DFT results

At the rev-vdW-DF2 level, SnZnO2 (space group P3m1) (remark: doubtful: the gap is so narrow that the bands may be crossed or inverted) shows a calculated Eg (direct) of 0.607 eV.
At the r²SCAN+rVV10 level, Mo3ReS8 (space group P-6m2) (at 2 GPa) shows a DOS near EF (about ±0.4 eV) of 0.237 states/eV per atom.
According to rSCAN, a 2D sheet of WMoSeS2Te (remark: doubtful) has an E_vac − E_CBM of 4.60 eV.
According to DFT-r2SCAN, Fe3CoB4 (space group Pm) (+2% uniaxial strain along [001]) has a V/N of 8.0 Å^3/atom.
At the Stillinger-Weber (force field) level, zinc-blende cadmium(II) sulfide shows a total energy with respect to the R3m structure (form 1) of 0.00 meV per atom.
According to DFT (LDA), PbSn (space group P2/c) has a formation energy per atom of 0.05 eV per atom.
According to DFT-PBEsol, Hg2MgZn3Se6 (space group Cc) has a V/N of 25.0 Å^3/atom.
At the DFT-PBE level, HfSnTe4 (space group I-4) shows a theoretical density of 5.435 g/cm^3, an avg. NN distance rNN of 2.761 angstrom, a lattice parameter a of 6.495 angstrom, a c-axis length of 11.70 angstrom and a mean bond length between the Te site and its 2 nearest neighbours of 2.784 angstrom.
According to DFT (LDA), TiNbRu4 (space group F-43m) has a DOS near EF (about ±0.2 eV) of 1.176 states/eV per atom.
At the DFT-r2SCAN level, WMo6C7 (space group P-6m2) (+0.8% biaxial strain in the (11-20) plane) shows a DOS near EF (about ±0.4 eV) of 0.200 states/eV per atom, a strain energy per atom of 3.262 meV per atom and an average in-plane normal stress (+ tensile, − compressive) of 6.448 GPa.
At the DFT-PBE level, PbCdS2 (space group R3m) (at 2 GPa) shows a V/N of 29.2 Å^3/atom.
According to PET-OMAD-S (machine-learned potential), Ta2V2CN3 (space group P-6m2) has a bulk modulus B0 of 314 GPa.